{"formula": "α-cristobalite SiO₂(101) with a single-silanol density of 4.9 nm⁻²", "case": "reaction O-Pd(acac)* + H2 → O-PdH* + Hacac (co-reactant's ligand exchange; following O-H* + Pd(acac)2 → O-Pd(acac)* + Hacac; the grafted Pd is bonded to one O and one OH of the surface), in-plane supercell area of 1.63 nm²", "xc": "r2SCAN+rVV10", "remark": "so low a frequency is only rough", "lower limit for the imaginary reaction-coordinate frequency of the activated complex [cm⁻¹]": 153}
{"formula": "H-Si(110) surface with each top Si atom singly terminated", "case": "etch step (*Si)(*SiH)Si(OH)2 + H2O(g) + H2O(g) → (*Si)Si(OH)3 + *SiH2 + H2O(g) (H2O breaking the Si-Si chain bond, with a second H2O as the proton's relay; once the site has reacted with 1 H2O), simulation cell of 1.25 nm²", "xc": "r2SCAN+rVV10", "lower limit for the imaginary reaction-coordinate frequency of the activated complex [cm⁻¹]": 273}